Formula  Theory  Remark  Result
CsCl-type TlCl (100) covered by fcc Pt (100)  r2SCAN+rVV10  this method failed a lab check: work of separation  ideal work of separation (W_sep) 0.908 J m-2
P63/mmc Tl(0001) on P63mc AlN(10-10), fit 3  r2SCAN+rVV10 with HSE06 band edges  this method failed a lab check: a barrier's change between two metals on one substrate  n-type Schottky barrier 2.93 eV; p-type Schottky barrier 2.71 eV
P63/mmc La(0001) on P63mc GaN(0001)A  r2SCAN+rVV10 with HSE06 band edges  this method failed a lab check: a barrier's change between two metals on one substrate  n-type Schottky barrier 1.58 eV; p-type Schottky barrier 1.62 eV
Cmcm YGe(010) on Pbcn CaB2O4(001)  r2SCAN+rVV10 with HSE06 band edges  this method failed a lab check: a barrier's change between two metals on one substrate  n-type Schottky barrier 1.57 eV; p-type Schottky barrier 5.65 eV
Fm-3m Au(100) on I41/amd ScPO4(110)  r2SCAN+rVV10 with HSE06 band edges  this method failed a lab check: a barrier's change between two metals on one substrate  n-type Schottky barrier 2.11 eV; p-type Schottky barrier 4.60 eV
Fm-3m BaF2(111) on Fm-3m CaF2(111)  r2SCAN+rVV10 with HSE06 band edges  -  valence band step from CaF2 to BaF2 0.425 eV; conduction band step from CaF2 to BaF2 -0.232 eV
hexagonal AuSn (10-11) covered by cubic LaS (100)  r2SCAN+rVV10  -  d_min (film–substrate) 2.55 Å
orthorhombic AlGaN2 (100) [wurtzite (11-20)] covered by L12 VRh3 (100)  r2SCAN+rVV10  this method failed a lab check: work of separation  ideal work of separation (W_sep) 3.92 J m-2